formula & space group & case & theory & result \\
\hline
LiTlBr4 & P2_1/c, monoclinic & (011) face & r2SCAN+rVV10 & specific surface energy 0.13 J/m^2 \\
LiTh3SbO5 & P4/nmm, tetragonal & (001) face & r2SCAN meta-GGA & specific surface energy 0.86 J/m^2 \\
Ag6Au2Te3S & C2, monoclinic & - & r2SCAN+rVV10 & crystallographic density Dx 9.10 g/cm^3; energy relative to competing phases 12 meV per atom; cohesive energy per atom 3.18 eV/atom \\
LaNiMn2N3 & Cmcm, orthorhombic & - & r2SCAN meta-GGA & crystallographic density Dx 6.89 g/cm^3; energy relative to competing phases 63 meV per atom; cohesive energy per atom 4.96 eV/atom; DOS at EF 0.18 per eV per atom \\
Ni2Au2Se5 & P2_1/m, monoclinic & - & r2SCAN+rVV10 & calculated electronic band gap 0.00 eV \\
LaMn3AlN4 & P42/m & - & r2SCAN meta-GGA & crystallographic density Dx 5.93 g/cm^3; energy relative to competing phases 35 meV per atom; cohesive energy per atom 5.04 eV/atom; DOS at EF 0.19 per eV per atom \\
Ba2CuCoN2 & P2/c, monoclinic & - & r2SCAN meta-GGA & average volume per atom 20.7 Å3/atom \\
Ru3GaGe2 & P4/mmm & - & r2SCAN+DMFT at 600 K with a fixed double counting, paramagnetic & band gap of the paramagnetic state from DMFT 0.0 eV; m*/m_DFT from DMFT 1.11; γ per formula unit (DMFT) 4.3 mJ/(mol K²); largest equal-time local moment along one axis in DMFT 1.45 Bohr magnetons; largest screened local moment along one axis from paramagnetic DMFT 0.05 Bohr magnetons \\
BiScSe3 & Fddd, orthorhombic & - & r2SCAN+rVV10 & formation energy -1.17 eV/atom \\
Sc4Se5 & C2/m & - & r2SCAN+rVV10 & crystallographic density Dx 4.85 g/cm^3; energy relative to competing phases -2 meV per atom; cohesive energy per atom 5.34 eV/atom; DOS at EF 0.41 per eV per atom \\
Y6Co13Cu5 & R-3m, rhombohedral & u: 5.9, double counting: fixed, bands: r2scan, kelvin: 600 & r2SCAN+DMFT at 600 K with U = 5.9 eV and a fixed double counting, paramagnetic & band gap of the paramagnetic state from DMFT 0.0 eV; largest screened local moment along one axis from paramagnetic DMFT 0.53 Bohr magnetons; largest equal-time local moment along one axis in DMFT 1.47 Bohr magnetons \\
Sc4Ge4NO2F27 & P1 & - & r2SCAN+rVV10 & shear modulus G 28 GPa; Young's modulus E 72 GPa \\
CaSc2O4 & Pmmn, orthorhombic & - & r2SCAN meta-GGA & compression modulus 120 GPa \\
Zr6Pb3C2O & P6_3/mcm, hexagonal & - & r2SCAN meta-GGA & average volume per atom 18.4 Å3/atom \\
KHgP & P6_3/mmc, hexagonal & - & HSE06 hybrid DFT & calculated electronic band gap 0.00 eV \\
Th2ReOs7B8 & P1 & - & r2SCAN meta-GGA & crystallographic density Dx 14.83 g/cm^3; energy relative to competing phases 15 meV per atom; cohesive energy per atom 7.46 eV/atom; DOS at EF 0.44 per eV per atom \\